{"formula": "Co2ZnSi", "case": "(110) film, about 11 Å thick (on the ordered crystal's own axes), with Ni for the outermost Co", "xc": "HSE06 hybrid DFT", "mean density of states in a window of roughly ±0.2 eV centred on EF [states/eV per atom]": 0.292, "spin polarization near EF [%]": 9.45}
{"formula": "Ru₂PtNi(112̄0) surface", "sg": "#160", "case": "5.3 Å film", "xc": "SOGGA", "remark": "doubtful: it includes the strain energy of another functional's geometry", "surface formation energy [J/m²]": 2.98}
{"formula": "Ca2Pt4Zn3Sn", "sg": "P-4m2", "case": "In substituting for Zn (5-fold site), 1 in 12", "xc": "HISS", "mean density of states in a window of roughly ±0.4 eV centred on EF [states/eV per atom]": 0.279}
{"formula": "InSnBi", "sg": "#156", "xc": "r2SCAN meta-GGA", "average volume per atom [A^3/atom]": 30.9}
{"formula": "Na3Sr2CaSb2Bi", "sg": "Amm2", "xc": "r2SCAN meta-GGA", "hole eff. mass (directional harmonic avg.) [m_0]": 0.325}
{"formula": "FeNi5B6", "sg": "Amm2", "case": "Al substituting for B (site 1 of 4), 1 in 18", "xc": "r2SCAN+rVV10", "mean density of states in a window of roughly ±0.4 eV centred on EF [states/eV per atom]": 0.303, "spin polarization near EF [%]": -3.69, "total spin magnetic moment of the cell [μ_B]": 4.725, "maximum atom-resolved spin moment [μ_B]": 1.624}
{"formula": "Ta₃V(110) surface", "sg": "#225", "case": "6.8 Å film", "xc": "MACE-MPA-0 (machine-learned potential)", "surface formation energy [J/m²]": 2.25}
{"formula": "MgScRhIn₃", "sg": "#51", "xc": "r2SCAN meta-GGA", "lattice parameter a [Å]": 8.782, "lattice parameter b [Å]": 3.791, "unit-cell edge length c [Å]": 7.415}
{"formula": "galena (lead sulphide)", "case": "substitutional Bi impurity at the Pb site, 1 in 16", "experiment": "undoped PbS (cubic, Fm-3m): band gap 0.41 eV (298 K)", "xc": "HSE06 hybrid DFT", "calculated largest spacing between adjacent energy levels near the Fermi level [eV]": 0.679, "calculated electronic gap between occupied and empty levels [eV]": 0.000}
{"formula": "Sr₂IrZn(112̄0) surface", "sg": "#160", "case": "19.5 Å film", "xc": "GGA-PBEsol", "work function Φ [eV]": 2.95}
{"formula": "LaMn₂Al₂C", "sg": "#123", "case": "neutral antisite C on the Al sublattice, 24-atom cell", "xc": "HSE06 hybrid DFT", "mean density of states in a window of roughly ±0.4 eV centred on EF [states/eV per atom]": 0.269, "spin polarization near EF [%]": 14.10, "total spin magnetic moment of the cell [μ_B]": 21.12, "maximum atom-resolved spin moment [μ_B]": 2.977}
{"formula": "SnGe", "sg": "P21", "case": "neutral Ge vacancy (site 1 of 3), 24-atom cell, Sn-rich", "xc": "PBEsol+SOC", "remark": "doubtful: it includes the strain energy of another functional's geometry", "energy of formation [eV]": 1.38}